Simulation summary

We ran PET-MAD-S 1.6 (machine-learned potential) on Cr3Si-type triniobium aluminide (-1% axial strain in the [001] direction) and found that its energy relative to the unstrained cell is 0.628 meV/atom and its uniaxial stress, positive in tension is -1.173 GPa.

We ran r²SCAN on pyrite-type PbO2 (Pa-3) (+3% uniaxial strain along [001]) and found that its energy relative to the unstrained cell is 4.856 meV/atom and its uniaxial stress, positive in tension is 4.212 GPa.

When InPbSb (P6_3mc) (+3% biaxial strain in (0001), no Poisson relaxation) is calculated with r²SCAN, the energy relative to the unstrained cell is 12.02 meV/atom and the mean in-plane stress, positive in tension is 1.841 GPa.

We ran r²SCAN on m-zirconia ([100], [010] shear strain component = +6.75%) and found that its energy relative to the unstrained cell is 21.92 meV/atom and its shear stress is 8.690 GPa.

When NaSrHgBi (F-43m) (-4.5% biaxial strain parallel to (001)) is calculated with r²SCAN, the energy relative to the unstrained cell is 27.13 meV/atom and the mean in-plane stress, positive in tension is -3.252 GPa.

When NaTaF6 (Fm-3m) (+3% biaxial strain in the (111) plane) is calculated with r²SCAN, the energy relative to the unstrained cell is 1.740 meV/atom and the mean in-plane stress, positive in tension is 0.685 GPa.

We ran SevenNet-l3i5 (machine-learned potential) on ordered InBr0.8I0.2 (C2/m) ([001], [010] shear strain component = +1.2%) and found that its energy relative to the unstrained cell is 0.127 meV/atom and its shear stress is 0.085 GPa.

When Pt2Al3 (P-3m1) ([0001], [1-100] shear strain component = +0.75%) is calculated with CHGNet 0.3.0 (machine-learned potential), the energy relative to the unstrained cell is 0.060 meV/atom and the shear stress is 0.177 GPa.

We ran MACE-MPA-0 (machine-learned potential) on Ni3HgAlGa (Pmmm) (+0.5% biaxial strain in the (001) plane) and found that its energy relative to the unstrained cell is 0.256 meV/atom and its mean in-plane stress, positive in tension is 0.602 GPa.

When Mn2Al (I4/mmm) (+1% biaxial strain in the (110) plane) is calculated with MACE-MPA-0 (machine-learned potential), the energy relative to the unstrained cell is 2.130 meV/atom and the mean in-plane stress, positive in tension is 2.822 GPa.

When Pt2AuCu2Pd3 (C2/m) (+3.6% axial strain in the [010] direction) is calculated with EAM (force field), the energy relative to the unstrained cell is 5.301 meV/atom and the uniaxial stress, positive in tension is 3.426 GPa.

When kawazulite (Bi2Te2Se) (+1.5% axial strain in the [11-20] direction) is calculated with r²SCAN+D3(BJ), the energy relative to the unstrained cell is 1.304 meV/atom and the uniaxial stress, positive in tension is 0.842 GPa.

We ran MACE-MPA-0 (machine-learned potential) on MnGa2Se4 (I-4) (+0.5% uniaxial strain along [001]) and found that its energy relative to the unstrained cell is 0.066 meV/atom and its uniaxial stress, positive in tension is 0.165 GPa.

When Ga2S2Te (I41md) (+1% uniaxial strain along [100]) is calculated with HSE (remark: doubtful: the cell may not be fully relaxed), the energy relative to the unstrained cell is 0.233 meV/atom and the uniaxial stress, positive in tension is 0.411 GPa.

We ran rigid-ion Morse (force field) on magnesium orthotitanate (Imma) (-0.8% biaxial strain parallel to (010)) and found that its energy relative to the unstrained cell is 1.208 meV/atom and its mean in-plane stress, positive in tension is -2.230 GPa.

We ran bond-order (force field) on ordered Cd0.6Zn0.4Te (Cm) (+1.6% biaxial strain in (100), no Poisson relaxation) and found that its energy relative to the unstrained cell is 4.804 meV/atom and its mean in-plane stress, positive in tension is 1.485 GPa.

When La2Au6Al (P-3m1) (+1.6% strain along [0001], no Poisson relaxation) is calculated with GGA-PBEsol (remark: doubtful), the energy relative to the unstrained cell is 2.543 meV/atom.

We ran EAM (force field) on TiWMoCo (Imm2) (+1% axial strain in the [010] direction) and found that its energy relative to the unstrained cell is 1.100 meV/atom and its uniaxial stress, positive in tension is 2.316 GPa.

When ordered Ga0.2Al0.8As (I-4m2) (+2% strain along [110], no Poisson relaxation) is calculated with GFN1-xTB (tight binding), the energy relative to the unstrained cell is 2.404 meV/atom and the uniaxial stress, positive in tension is 1.731 GPa.

When Mn3Fe3PtCo (P4mm) (+1.5% biaxial strain in the (001) plane) is calculated with SevenNet-l3i5 (machine-learned potential), the energy relative to the unstrained cell is 2.854 meV/atom and the mean in-plane stress, positive in tension is 2.363 GPa.

We ran r²SCAN on Ge4SPoTe2 (Fmm2) (+2.4% biaxial strain in the (001) plane, other dimensions held) and found that its energy relative to the unstrained cell is 8.037 meV/atom and its mean in-plane stress, positive in tension is 1.951 GPa.

We ran PET-OMat-S+D3(BJ) (machine-learned potential) on GaAlSe3 (Cmc21) (+2% uniaxial strain along [001], other dimensions held) and found that its energy relative to the unstrained cell is 3.206 meV/atom and its uniaxial stress, positive in tension is 2.151 GPa.

When Pb7STe6 (C2/m) (+0.5% biaxial strain parallel to (001)) is calculated with r²SCAN, the energy relative to the unstrained cell is 0.413 meV/atom and the mean in-plane stress, positive in tension is 0.413 GPa.

We ran GGA-PBEsol on CsRb2CdF5 (Immm) (-1.5% biaxial strain in the (100) plane) and found that its energy relative to the unstrained cell is 2.824 meV/atom and its mean in-plane stress, positive in tension is -1.219 GPa.

When Li2ZnTi3O8 (P2_13) (+0.8% biaxial strain parallel to (001)) is calculated with PET-MAD-S 1.6 (machine-learned potential), the energy relative to the unstrained cell is 0.711 meV/atom and the mean in-plane stress, positive in tension is 1.329 GPa.

When aluminum tetraoxycarbide (Cmc2_1) (+2% biaxial strain in (001), no Poisson relaxation) is calculated with LAK, the energy relative to the unstrained cell is 9.855 meV/atom and the mean in-plane stress, positive in tension is 6.399 GPa.

When zinc telluride (P4_2/mnm) ([110], [001] shear strain component = +3%) is calculated with Stillinger-Weber (force field), the energy relative to the unstrained cell is 1.787 meV/atom and the shear stress is 0.607 GPa.

When InGeP (P3m1) (+1.5% biaxial strain parallel to (0001)) is calculated with r²SCAN+D3(BJ), the energy relative to the unstrained cell is 5.008 meV/atom and the mean in-plane stress, positive in tension is 2.152 GPa.

When SrMnIrAs2 (F222) (+0.8% axial strain in the [001] direction) is calculated with SevenNet-l3i5 (machine-learned potential), the energy relative to the unstrained cell is 0.270 meV/atom and the uniaxial stress, positive in tension is 0.540 GPa.

When Co2Ni2Cu3 (Imm2) (-0.5% axial strain in the [001] direction) is calculated with EAM (force field), the energy relative to the unstrained cell is 0.174 meV/atom and the uniaxial stress, positive in tension is -1.006 GPa.

When Sn2GeSeTe2 (P3m1) (-3% biaxial strain in the (0001) plane, other dimensions held) is calculated with HSE, the energy relative to the unstrained cell is 18.73 meV/atom and the mean in-plane stress, positive in tension is -3.647 GPa.

We ran PET-MAD-S 1.6 (machine-learned potential) on Ta2Co (I4/mcm) (+2% biaxial strain parallel to (110)) and found that its energy relative to the unstrained cell is 11.24 meV/atom and its mean in-plane stress, positive in tension is 5.713 GPa.